First-principles data

Crystal  Symmetry  System  Method  Remark  Result
dissociation of adsorbed Ti(CH3)Cl3 into adsorbed Ti(CH3)Cl2 and Cl on the Si-terminated (111) surface of C54-phase TiSi2 with 8.8 preadsorbed Si atoms per nm²  -  1.36 nm² surface supercell  harmonic transition-state theory on RPBE//rev-vdW-DF2  may be too fast, as any rise to the separated fragments isn't counted  log10 γ at 300 °C, γ = reaction probability per gas-surface collision -12.9
lone Ni atom adsorbed on Au(111) with both in-plane lattice constants expanded by 3%  -  -  transition-state theory on PBEsol with r2SCAN+rVV10's prefactor  not checked against measurements; functionals disagree on its spin  hopping rate per path in the easiest direction at 25 °C 5.1e+09 s⁻¹; hopping rate per path in the easiest direction at 100 °C 1.9e+10 s⁻¹; hopping rate per path in the easiest direction at 250 °C 8.8e+10 s⁻¹
amorphous In-Ga-Zn oxide (In:Ga:Zn = 1:3:6)  -  Ga atom (bonded to 4 O; 3.30 Å from the defect) at an O vacancy holding one H (charge +1; as H on metal; the missing O was bonded to 1 Ga and 3 Zn; nearest metals Ga at 1.8 Å, Zn at 2.0 Å, Zn at 2.3 Å, Zn at 2.8 Å and Ga at 3.4 Å)  DFT (r2SCAN)  such values missed their lab check; a learned potential made the glass  nuclear quadrupole coupling constant C_Q of ⁷¹Ga 14.9 MHz; EFG asymmetry parameter η 0.32
m-HfO2  -  complex formed by a substitutional aluminum impurity at the hafnium site and a substitutional zirconium impurity at the hafnium site, spin-1/2 center with charge 0 and roughly C1 symmetry  DD-PBE0 on HSE06 geometries  a lower, rearranged state exists  net unpaired spin on all aluminum atoms combined -0.01 electrons; net unpaired spin on all hafnium atoms combined -0.02 electrons; net unpaired spin on all oxygen atoms combined 1.03 electrons; net unpaired spin on all zirconium atoms combined 0.00 electrons
Si(111) with each topmost Si atom capped by a single OH group  -  band of the Hf-Cl stretch of Cl bonded to Hf (mixed with the motion of the slab's own bonds; 2 modes per cell) at the reacting site after the step O-H* + HfCl4 → O-HfCl3* + HCl, 1.2 nm² supercell  r2SCAN+rVV10  not checked against measurements; an idealized termination; the product may have lower forms; less sure, as it couples to atoms that were held  I_IR per cell (E ⊥ surface) 19 km/mol
hexafluorobutadiene adsorbed on hydroxylated bixbyite In2O3(111), with 3.4 bridging OH per nm²  -  associative (non-dissociative) adsorption at 0.56 nm⁻²  r2SCAN+rVV10  electrons probably enter the slab's conduction band, so it's sensitive to the cell and method; a lower structure may have been missed; a bond of the surface opens  length of the shortest adsorbate-to-surface C-In bond 2.23 angstrom; length of the shortest adsorbate-to-surface C-O bond 1.33 angstrom; closest H···F hydrogen-bonding contact, surface O-H as donor 2.05 angstrom; largest-magnitude change in C-C bond length on adsorption (signed) 0.243 angstrom; largest adsorption-induced change in C-F bond length 0.131 angstrom
tetragonal SrTiO3  I4/mcm, #140  substitutional magnesium impurity at the titanium site, overall spin moment 1 μB when the defect charge is -1, 0 μB when it is -2  HISS  one charge is never the lowest (negative U); depends on the cell's size; may include a distortion of the host itself; such values missed their lab check  vertical photoluminescence energy for electron capture at charge -1 1.85 eV; vertical hole photoionization energy of the defect in charge state -1 2.21 eV
electron-impact appearance of Cl⁺ from gaseous SiCl2(thf), with neutral SiCl(thf) and 2 e⁻ as co-products  -  thf: tetrahydrofuran  CCSD(T)//ωB97X-D3(BJ)  not checked against measurements  thermochemical threshold at 0 K 17.33 eV